tetragonal CdSb2O6 [P4_2/mnm] was studied in DFT-r2SCAN, where its enthalpy of formation equals -1.50 eV/atom.
hexagonal In2Nb4N3 [P-6m2] was studied in DFT-r2SCAN, where its enthalpy of formation equals -0.82 eV/atom.
rhombohedral SrHf2ZrN4 [R-3m] was studied in DFT-r2SCAN, where its enthalpy of formation equals -1.77 eV/atom.
Within the study of doping limits (r2SCAN, against HSE06's band edges), orthorhombic silicon carbide [Pnnm] is found to have a Fermi-level limit for hole doping, measured upward from the top of the valence band of -0.59 eV, a depth of the n-type pinning level below the bottom of the conduction band of -0.82 eV and a higher of the two doping limits, each measured into the gap from its band edge of -0.59 eV.
Within DFT-r2SCAN, orthorhombic Mn2Rh4GaBi2 [Cmcm] (remark: the magnetic order is undecided) is found to have a maximum local moment m_max of 3.89 μ_B, a volume magnetization μ0M of 0.60 T, an abs(P(EF)) of 20 % and an energy advantage of parallel spin alignment over the best alternative arrangement of 2.3 meV per magnetic atom.
Within r2SCANh, triclinic Sr16Ti6IrTaO32 [P-1] is found to have a volume of 13.7 Å³/atom.
VTcSi4 [Cmmm] was studied in DFT-r2SCAN, where its volume equals 12.6 Å³/atom.
Within DFT-r2SCAN, tetragonal Li6Ba8Zn2NF23 [I4/mmm] is found to have a bulk modulus B0 of 80 GPa.